DFT results

1. Ag5F6 (No. 12), (010) surface plane, 9.7 Å thick layer: PBEsol surface energy 0.65 J/m²
2. silver gallium oxide (No. 33), Se at the O position (Se_O) (3-fold site), sublattice concentration 1/16: HSE06 lattice constant a 5.596 Å, lattice constant b 7.283 Å, lattice constant c 5.633 Å, mean distance from the doped site to its 2 nearest neighbours 2.375 Å, change in volume per atom 3.870 %
3. HfW2RuO8 (Cmm2): r2SCAN density of states within about 0.4 eV of the Fermi level 0.329 states/eV per atom
4. CuAgBiO3 (Pc): r2SCAN (remark: doubtful: the cell and its end members may not have kept one structure) energy of mixing from Ag2BiO3 and Cu2BiO3 in the Pc structure 24.03 meV/atom
5. ordered Hf0.75Zr0.25O2 (No. 111), neutral Zr-on-Hf antisite defect (Zr_Hf) (site 1 of 2), pure-element reservoirs, 24-atom supercell: SevenNet-0 (machine-learned potential) formation energy 0.59 eV
6. EuAl2Ge2 (No. 164), (11-20) surface plane, 6.3 Å thick layer: HSE12 calculated band gap 0.00 eV
7. LaRu2GeSi (No. 107), (100) surface plane, 6.3 Å thick layer: r2SCAN+SOC (remark: doubtful: it includes the strain energy of another functional's geometry) surface energy 2.02 J/m²
8. YScAu2Ge2 (No. 156), (11-20) surface plane, 4.4 Å thick layer: rMS-RPBEl calculated band gap 0.00 eV
9. TiBi (P4/nmm): rev-vdW-DF2 calculated band gap 0.00 eV
10. L11 PtCu: r2SCAN+SOC density of states within about 0.4 eV of the Fermi level 0.504 states/eV per atom
11. MoCo3Al2 (P4/mmm), (101) surface, 7.9 Å film: LDA density of states within about 0.2 eV of the Fermi level 0.844 states/eV per atom
12. VMo4 (No. 12), (001) surface plane, 8.0 Å thick layer: LDA density of states within about 0.2 eV of the Fermi level 0.861 states/eV per atom
13. Ca4SnP (No. 123), (101) surface plane, 12.3 Å thick layer: HISS+SOC density of states within about 0.2 eV of the Fermi level 0.461 states/eV per atom
14. trivanadium heptoxide (No. 59), neutral O vacancy (Vac_O) (site 2 of 3), supercell of 40 atoms, under vanadium-rich conditions: BEEF-vdW (remark: doubtful: it includes the strain energy of another functional's geometry) formation energy -0.84 eV
15. ordered Sr0.5Ca0.5Ag (No. 123), (110) surface plane, 10.6 Å thick layer: HSE06 (remark: doubtful: it includes the strain energy of another functional's geometry) surface energy 0.52 J/m²
16. Ag2H2F5 (No. 71): HSE06 density of states within about 0.2 eV of the Fermi level 0.272 states/eV per atom
17. ZrTa5Nb4 (No. 123), (110) surface plane, 9.3 Å thick layer: r2SCAN+SOC work function 4.62 eV
18. Rb2TlInI4 (No. 10), Te at the I position (Te_I) (next to 2 In, 3 Rb and 1 Tl), sublattice concentration 1/16: B3PW91 calculated widest gap near the Fermi level 2.049 eV, net spin moment of the cell 1 μB, largest spin moment on one atom 0.275 μB
19. Mg3ZnS3Te (No. 6): PET-MAD-S 1.6 (machine-learned potential) shear modulus (Hill average) 19.06 GPa, Young's modulus (Hill average) 51.21 GPa, highest zone-centre vibration of the computed cell 336.8 cm⁻¹, Poisson's ratio (Hill average) 0.344, longitudinal speed of sound in a polycrystal 5.078 km/s, transverse speed of sound in a polycrystal 2.478 km/s
20. yttrium(III) selenide (No. 15), (010) surface plane, 18.0 Å thick layer: PBEsol ionization energy 5.31 eV
21. CsBr3 (R-3m), (11-20) surface, 12.8 Å film: r2SCAN+D3(BJ)-ATM+SOC calculated band gap 2.21 eV
22. Nb2Se (No. 129), ultrathin sheet, layer count 2: rev-vdW-DF2 work function 4.20 eV
23. SrPd4In (No. 216), K at the Sr position (K_Sr), 25% K substitution: HSEsol (remark: doubtful) density of states within about 0.4 eV of the Fermi level 0.336 states/eV per atom
24. Li4CaSb2 (No. 166), (10-11) surface plane, 7.9 Å thick layer: r2SCAN+rVV10 ionization energy 2.68 eV